Calculated properties

## CrWO₃ [No. 148]
r2SCAN linear response results
magnon bandwidth from linear-response theory: 758 meV
θCW (linear response): -449 K
magnon velocity vm calculated by the linear-response method: 35.0 km s⁻¹
molecular-field Néel point from a linear-response calculation: 1817 K

## BiOsO4 [C2/c]
r2SCAN linear response results
magnon bandwidth from linear-response theory: 146 meV
θCW (linear response): -552 K
magnon velocity vm calculated by the linear-response method: 63.9 km s⁻¹
molecular-field Néel point from a linear-response calculation: 589 K

## BaCuO₂ [No. 141]
r2SCAN linear response results
magnon bandwidth from linear-response theory: 462 meV
θCW (linear response): -358 K
magnon velocity vm calculated by the linear-response method: 184.8 km s⁻¹
molecular-field Néel point from a linear-response calculation: 453 K